Crystal  Space group  Case  Theory  Remark  Result
Al2O3  R3m  neutral Al interstitial, 35-atom cell  DFT (PBE)  -  net spin magnetisation per cell 1 Bohr magnetons; largest single-site spin moment (m_max) 0.028 Bohr magnetons
YScTa2O8  P2  F dopant on an O site (next to 2 Ta and 1 Y), 6.25% F  r2SCAN meta-GGA  -  net spin magnetisation per cell 1 Bohr magnetons
alpha-cristobalite SiO2  P41212  B substituting for Si, 1 in 8  DFT-LDA  -  net spin magnetisation per cell 1 Bohr magnetons; largest single-site spin moment (m_max) 0.187 Bohr magnetons
KH2N  P21/m  neutral H vacancy, 32-atom cell  DFT (PBE)  -  net spin magnetisation per cell 1 Bohr magnetons; largest single-site spin moment (m_max) 0.583 Bohr magnetons
Y2TaNbO7N  P1  far pair  DFT (PBE)  -  net spin magnetisation per cell 2 Bohr magnetons; largest single-site spin moment (m_max) 0.495 Bohr magnetons
ordered Hf0.5Zr0.5Se2  P-3m1  Cl dopant on a Se site (site 4 of 4), 1 in 24  HSE06 hybrid DFT  doubtful  net spin magnetisation per cell 0.500 Bohr magnetons; largest single-site spin moment (m_max) 0.125 Bohr magnetons
periclase (MgO)  -  P dopant on an O site, 1 in 16  r2SCAN meta-GGA  -  net spin magnetisation per cell 1 Bohr magnetons; largest single-site spin moment (m_max) 0.316 Bohr magnetons
Al2GaP2As  Imm2  neutral Ga-on-As antisite, 30-atom cell  DFT (PBEsol)  doubtful: the moment doesn't fit the electron count, so bands are partly filled on this k-mesh  net spin magnetisation per cell 0.642 Bohr magnetons; largest single-site spin moment (m_max) 0.091 Bohr magnetons
Li2ZrTeO6  R3  neutral Li vacancy defect (site 1 of 2), 40-atom cell  r2SCAN meta-GGA  -  net spin magnetisation per cell 1 Bohr magnetons; largest single-site spin moment (m_max) 0.118 Bohr magnetons
HfSF2  P4/mmm  neutral F vacancy, 32-atom cell  r2SCAN meta-GGA  -  net spin magnetisation per cell 1 Bohr magnetons; largest single-site spin moment (m_max) 0.072 Bohr magnetons
Janus SnSSe  P3m1  As dopant on a Se site, 11.1% As  DFT-LDA  -  net spin magnetisation per cell 0.921 Bohr magnetons; largest single-site spin moment (m_max) 0.119 Bohr magnetons
normal spinel Mg2TiO4  Fd-3m  Cl dopant on an O site, 3.12% Cl  DFT (PBEsol)  -  net spin magnetisation per cell 1 Bohr magnetons; largest single-site spin moment (m_max) 0.356 Bohr magnetons
B3Al2P5  Cm  Zn substituting for Al (site 1 of 2), 1 in 6  vdW-DF  doubtful  net spin magnetisation per cell 0.000 Bohr magnetons; largest single-site spin moment (m_max) 0.000 Bohr magnetons
ordered Mg0.5Zn0.5O  R-3m  N dopant on an O site, 1 in 14  WC  -  net spin magnetisation per cell 1 Bohr magnetons; largest single-site spin moment (m_max) 0.468 Bohr magnetons
GaBP2  R3m  neutral Cu interstitial, under +1% of biaxial strain in the (0001) plane ({111} on the underlying cubic axes), 28-atom cell  DFT-LDA  doubtful  net spin magnetisation per cell 0.004 Bohr magnetons; largest single-site spin moment (m_max) 0.001 Bohr magnetons
La2FeAlO6  R-3  neutral Fe vacancy defect, 40-atom cell  PBE+U  -  net spin magnetisation per cell 12 Bohr magnetons; largest single-site spin moment (m_max) 3.708 Bohr magnetons